DFT results

compound & space group & method & real part of the relative permittivity at 633 nm & imaginary part of the dielectric function at 633 nm \\
\hline
Al$_{2}$Ni$_{3}$ & P6$_{3}$/mmc, no. 194 & DFT-r2SCAN & -13 & 21 \\